Computed values

SrF2(111)/cubic HfO2(111) junction
functional: r2SCAN+rVV10
ideal work of separation (W_sep): 0.80 J/m^2
shortest interatomic distance across the interface: 2.07 Å
interfacial dipole energy: -1.03 eV

Si2N2O(110)/K3OI(110) junction
functional: r2SCAN+rVV10
ideal work of separation (W_sep): 1.47 J/m^2
shortest interatomic distance across the interface: 1.58 Å
interfacial dipole energy: 3.47 eV